Computed values

Within transition-state theory on r2SCAN+rVV10, the reaction MoO2Cl2 → MoO2Cl* + Cl* at a full inhibitor layer of benzaldehyde (bound by benzaldehyde → benzaldehyde*; 2.2 per nm²) on clean TiN (100) facet (A = 1.78 nm², P = 10 Pa) (remark: not checked against measurements; from a constrained structure, not a true saddle; its electronic state is in doubt; other bonds change too; the inhibitors move aside, over an unknown barrier; with estimated vibrations) is found to have a log10 of the back-reaction rate constant in s⁻¹ at 400 °C of 6.2.

The reaction C2H3O2* → C2H3O* + O* at a full inhibitor layer of acetic acid (bound by AcOH → C2H3O2* + ½ H2; 7.4 per nm²) on bare W(110) surface (1.48 nm² supercell) was studied in transition-state theory on r2SCAN+rVV10 (remark: this method missed its lab check on layers' densities and losses; the products may lie far above their lowest places; with estimated vibrations), where its log10 of the back-reaction rate constant in s⁻¹ at 250 °C equals 11.1.

The reaction [C5H7O2]* + HfCp(OMe)3 → OMe* + [C5H7O2]Hf(C5H5)(OMe)2* (HfCp(OMe)3 = (cyclopentadienyl)trimethoxohafnium) at a full inhibitor layer of acetylacetone (enol) (bound by Hacac → C5H7O2* + ½ H2; 2.7 per nm²) on bare Cu(111) surface (A = 1.48 nm², P = 10 Pa) was studied in transition-state theory on optB88-vdW//r2SCAN+rVV10 (remark: not checked against measurements; a higher saddle may lie on the way; a product has no bond to the surface, and might desorb; an unconfirmed saddle; with estimated vibrations), where its log10 of the back-reaction rate constant in s⁻¹ at 250 °C equals 1.0.

The reaction Hf(NMe2)4 → C8H23HfN4* + H* (by C-H scission; Hf(NMe2)4 = tetrakis(dimethylamido)hafnium) at a full inhibitor layer of pentanenitrile (bound by BuCN → C5H8N* + ½ H2; 2.5 per nm²), less one molecule per cell, on bare Ru(0001) surface (A = 1.57 nm², P = 10 Pa) was studied in transition-state theory on rev-vdW-DF2//r2SCAN+rVV10 (remark: not checked against measurements; a higher saddle may lie on the way; an unconfirmed saddle; no path to this product was searched; with estimated vibrations), where its log10 of the back-reaction rate constant in s⁻¹ at 250 °C equals 7.5.